{"compound": "Ba2SrBi2", "space_group": "Ibam", "method": "r²SCAN+rVV10", "mean Bader charge (Ba) [e]": 1.29, "mean Bader charge (Sr) [e]": 1.28, "mean Bader charge (Bi) [e]": -1.93}
{"compound": "OsOCl₃", "space_group": "P4₂/mnm", "method": "r²SCAN+rVV10", "mean Bader charge (Os) [e]": 1.95, "mean Bader charge (O) [e]": -0.90, "mean Bader charge (Cl) [e]": -0.35}
{"compound": "Ag₂Zn₃Al₇", "space_group": "P2/m", "method": "r²SCAN", "mean Bader charge (Ag) [e]": -1.02, "mean Bader charge (Zn) [e]": -0.35, "mean Bader charge (Al) [e]": 0.44}
{"compound": "Ni₅Cu₂Zn", "space_group": "I4/mmm", "method": "r²SCAN", "mean Bader charge (Ni) [e]": -0.07, "mean Bader charge (Cu) [e]": 0.02, "mean Bader charge (Zn) [e]": 0.32}
{"compound": "SrLaCuO₄", "space_group": "I4mm", "method": "r²SCAN", "mean Bader charge (Sr) [e]": 1.59, "mean Bader charge (La) [e]": 2.11, "mean Bader charge (Cu) [e]": 1.38, "mean Bader charge (O) [e]": -1.27}
{"compound": "Ru₂HfSi", "space_group": "Cmcm", "method": "r²SCAN", "mean Bader charge (Ru) [e]": -0.97, "mean Bader charge (Hf) [e]": 1.69, "mean Bader charge (Si) [e]": 0.25}
{"compound": "Yb(CH₃ON)₂(HCO₂)₃", "space_group": "C2", "method": "r²SCAN", "mean Bader charge (N) [e]": -1.33, "mean Bader charge (H) [e]": 0.26, "mean Bader charge (Yb) [e]": 2.30, "mean Bader charge (C) [e]": 1.66, "mean Bader charge (O) [e]": -1.29}
{"compound": "RhPdGe", "space_group": "F4̄3m", "method": "r²SCAN", "mean Bader charge (Rh) [e]": -0.26, "mean Bader charge (Pd) [e]": -0.26, "mean Bader charge (Ge) [e]": 0.52}
{"compound": "SrRh4Si4", "space_group": "P42/nmc", "method": "r²SCAN", "mean Bader charge (Sr) [e]": 1.41, "mean Bader charge (Rh) [e]": -0.89, "mean Bader charge (Si) [e]": 0.54}
{"compound": "PtAu₂Bi₄", "space_group": "Cmmm", "method": "r²SCAN+rVV10", "mean Bader charge (Pt) [e]": -0.91, "mean Bader charge (Au) [e]": -0.52, "mean Bader charge (Bi) [e]": 0.49}
{"compound": "BiCuS2", "space_group": "Pnma", "method": "r²SCAN+rVV10", "mean Bader charge (Bi) [e]": 1.18, "mean Bader charge (Cu) [e]": 0.55, "mean Bader charge (S) [e]": -0.87}
{"compound": "ScGeTe₄", "space_group": "Cmc2₁", "method": "r²SCAN+rVV10", "mean Bader charge (Sc) [e]": 1.62, "mean Bader charge (Ge) [e]": 0.24, "mean Bader charge (Te) [e]": -0.46}
{"compound": "Hf₂Ni₂SnGe", "space_group": "Pm", "method": "r²SCAN", "mean Bader charge (Hf) [e]": 1.64, "mean Bader charge (Ni) [e]": -1.10, "mean Bader charge (Sn) [e]": -0.39, "mean Bader charge (Ge) [e]": -0.67}
{"compound": "MgCrV₃S₈", "space_group": "R3m", "method": "r²SCAN", "mean Bader charge (Mg) [e]": 1.67, "mean Bader charge (Cr) [e]": 1.40, "mean Bader charge (V) [e]": 1.59, "mean Bader charge (S) [e]": -0.98}
{"compound": "VAl₅", "space_group": "P6₃22", "method": "r²SCAN", "mean Bader charge (V) [e]": 0.26, "mean Bader charge (Al) [e]": -0.05}
{"compound": "Tl3Ca2HgF9", "space_group": "P-3m1", "method": "r²SCAN", "mean Bader charge (Tl) [e]": 0.88, "mean Bader charge (Ca) [e]": 1.66, "mean Bader charge (Hg) [e]": 1.32, "mean Bader charge (F) [e]": -0.81}